When Al5NiCoTi [I4mm] is calculated with EAM (force field) (remark: doubtful: it relaxed to a cell whose proportions differ from the given one's by over 8%), the energy of mixing from TiNi2Al5 and TiCo2Al5 in the I4/mmm structure is 0.244 meV/atom.